First-principles data

We ran r²SCAN on C15 ZrV2 (Fd-3m) (remark: doubtful) and found that its N(E) within ~0.4 eV of E_F is 1.806 states/eV per atom.
When GdNiSi (100) (P4/nmm, no. 129) (slab thickness = 6.0 Å) is calculated with GGA-PBEsol, the mean NN distance is 2.460 Å, the slab thickness between the outermost nuclei is 4.187 Å and the shortest nearest-neighbor distance is 2.283 Å.